First-principles data

Crystal; Symmetry; Case; Theory; Metastable E(3−/4−) - E_VBM [eV]; Metastable E_CBM - E(3−/4−) [eV]
monoclinic HfO2; P21/c; Ba on Hf's site next to Ca on Hf's site; hybrid DFT (HSE06); 2.32; 3.37